According to r²SCAN+rVV10, orthorhombic Co₂K₃Se₃F in Amm2 has a ρ of 3.37 g/cm^3 and a cohesive energy of 3.47 eV per atom.
According to r²SCAN, triclinic Zn₃Ba₄GeF₁₆ in P1 has a ρ of 5.01 g/cm^3, a decomposition energy (negative if stable) of 50 meV/atom and a cohesive energy of 4.60 eV per atom.
At the r²SCAN+rVV10 level, CsIn2Te4 in P-1 shows a ρ of 4.57 g/cm^3 and a cohesive energy of 2.84 eV per atom.
According to r²SCAN+rVV10, HfSe2I2 in C2/m has a ρ of 6.07 g/cm^3, a decomposition energy (negative if stable) of 18 meV/atom and a cohesive energy of 3.96 eV per atom.
According to r²SCAN+rVV10, cubic yttrium scandium platinum antimonide (YSc₃Pt₄Sb₄) in P-43m has a ρ of 9.49 g/cm^3, a decomposition energy (negative if stable) of 10 meV/atom and a cohesive energy of 5.68 eV per atom.
At the r²SCAN level, Ba3PbN in Pm-3m shows a ρ of 6.12 g/cm^3, a decomposition energy (negative if stable) of 65 meV/atom, a cohesive energy of 3.41 eV per atom and a Fermi-level density of states of 1.17 per eV per atom.
According to r²SCAN, tetragonal Al₂ZnGeN₄ in P-42m has a ρ of 4.76 g/cm^3, a decomposition energy (negative if stable) of 37 meV/atom and a cohesive energy of 4.91 eV per atom.
At the r²SCAN level, trigonal Ti₂MnOs₃ intermetallic in P-3m1 shows a ρ of 13.98 g/cm^3, a cohesive energy of 6.67 eV per atom and a Fermi-level density of states of 0.424 per eV per atom.
According to r²SCAN+rVV10, wurtzite AlP has a ρ of 2.36 g/cm^3, a decomposition energy (negative if stable) of 5 meV/atom and a cohesive energy of 4.38 eV per atom. In experiments on AlP (F-43m), the density is 2.42 g/cm³. In experiments on AlP (zincblende, F-43m), the cohesive energy is 198 kcal/mol.
According to r²SCAN, NaRh3O6 in Pmm2 has a ρ of 5.40 g/cm^3, a decomposition energy (negative if stable) of 100 meV/atom, a cohesive energy of 4.48 eV per atom and a Fermi-level density of states of 0.52 per eV per atom.
According to r²SCAN+rVV10, alpha-AgF₂ has a ρ of 5.94 g/cm^3 and a cohesive energy of 2.99 eV per atom. In experiments on it, the density is 5.942 g/cm³ (293 K).
According to r²SCAN+rVV10, CsCdAs in P-6m2 has a ρ of 5.18 g/cm^3, a decomposition energy (negative if stable) of 42 meV/atom and a cohesive energy of 2.25 eV per atom.
According to r²SCAN+rVV10, monoclinic lithium magnesium indium oxide (Li₂Mg₅In₂O₉) in Cm has a ρ of 4.78 g/cm^3, a decomposition energy (negative if stable) of 22 meV/atom and a cohesive energy of 4.95 eV per atom.
According to r²SCAN, hexagonal tantalum niobium sulfide (TaNbS₃) in P6₃22 has a ρ of 6.65 g/cm^3, a decomposition energy (negative if stable) of -16 meV/atom and a cohesive energy of 5.95 eV per atom.
According to r²SCAN+rVV10, orthorhombic In₃Mg₂As₃Te₂ in Imm2 has a ρ of 4.82 g/cm^3, a decomposition energy (negative if stable) of 36 meV/atom and a cohesive energy of 3.17 eV per atom.
According to r²SCAN, orthorhombic Lu₅Co₆Ni₅ intermetallic in Imm2 has a ρ of 10.98 g/cm^3, a decomposition energy (negative if stable) of 41 meV/atom, a cohesive energy of 4.86 eV per atom and a Fermi-level density of states of 0.61 per eV per atom.
At the r²SCAN+rVV10 level, chalcopyrite MgSiAs2 in I-42d shows a ρ of 3.62 g/cm^3, a decomposition energy (negative if stable) of -21 meV/atom and a cohesive energy of 3.60 eV per atom.
According to r²SCAN, Ni3ZnGaAl in P3m1 has a ρ of 7.97 g/cm^3, a decomposition energy (negative if stable) of 11 meV/atom, a cohesive energy of 4.08 eV per atom and a Fermi-level density of states of 0.47 per eV per atom.
At the r²SCAN level, tetragonal InMgBaLiSe₄ in I-4 shows a ρ of 4.49 g/cm^3, a decomposition energy (negative if stable) of 30 meV/atom and a cohesive energy of 3.69 eV per atom.
At the r²SCAN+rVV10 level, triclinic TcAu₇HgSb₇F₄₈ in P1 shows a ρ of 6.07 g/cm^3, a decomposition energy (negative if stable) of 68 meV/atom and a cohesive energy of 3.49 eV per atom.
At the r²SCAN+rVV10 level, cubic barium selenide (BaSe₂) in Pa-3 shows a ρ of 4.41 g/cm^3, a decomposition energy (negative if stable) of 152 meV/atom and a cohesive energy of 4.02 eV per atom. As measured, BaSe2 (ThC2 type, C2/c) has a density of 4.94 g/cm³ (X-ray diffraction).
According to r²SCAN, tetragonal sodium iridium silicide (NaIr₂Si₂) in P4/nmm has a ρ of 9.51 g/cm^3, a decomposition energy (negative if stable) of 33 meV/atom, a cohesive energy of 5.56 eV per atom and a Fermi-level density of states of 0.31 per eV per atom.
At the r²SCAN level, rhombohedral titanium gold carbide (Ti₄Au₄C₃) in R-3m shows a ρ of 11.23 g/cm^3, a decomposition energy (negative if stable) of -3 meV/atom, a cohesive energy of 5.70 eV per atom and a Fermi-level density of states of 0.28 per eV per atom.
At the r²SCAN+rVV10 level, tetragonal In₂CdGeN₄ in I-42m shows a ρ of 6.88 g/cm^3, a decomposition energy (negative if stable) of 12 meV/atom and a cohesive energy of 3.88 eV per atom.
According to r²SCAN+rVV10, trigonal PtCaTeO₆ in P312 has a ρ of 6.56 g/cm^3, a decomposition energy (negative if stable) of -46 meV/atom and a cohesive energy of 4.72 eV per atom.
At the r²SCAN level, tetragonal Al₂MgGeP₄ in I-42m shows a ρ of 2.68 g/cm^3, a decomposition energy (negative if stable) of 9 meV/atom and a cohesive energy of 3.86 eV per atom.
According to r²SCAN, monoclinic Ba₂ZnB₂O₆ in C2/m has a ρ of 5.33 g/cm^3, a decomposition energy (negative if stable) of 17 meV/atom and a cohesive energy of 5.91 eV per atom.
At the r²SCAN level, rhombohedral Co₂SeS₃ in R-3 shows a ρ of 5.45 g/cm^3, a decomposition energy (negative if stable) of 33 meV/atom, a cohesive energy of 3.87 eV per atom and a Fermi-level density of states of 0.29 per eV per atom.
According to r²SCAN, cubic Sc₂SbSe in Fd-3m has a ρ of 5.29 g/cm^3, a decomposition energy (negative if stable) of 37 meV/atom, a cohesive energy of 4.74 eV per atom and a Fermi-level density of states of 0.42 per eV per atom.
According to r²SCAN, cubic In₂ZnSe₂S₂ in F-43m has a ρ of 5.28 g/cm^3, a decomposition energy (negative if stable) of 38 meV/atom and a cohesive energy of 3.22 eV per atom.
According to r²SCAN, orthorhombic B₄As₃P in Pmn2₁ has a ρ of 4.72 g/cm^3, a decomposition energy (negative if stable) of 35 meV/atom and a cohesive energy of 4.78 eV per atom.
According to r²SCAN+rVV10, monoclinic sodium molybdenum arsenide (NaMoAs) in P2₁/m has a ρ of 5.22 g/cm^3, a decomposition energy (negative if stable) of 34 meV/atom, a cohesive energy of 3.77 eV per atom and a Fermi-level density of states of 0.41 per eV per atom.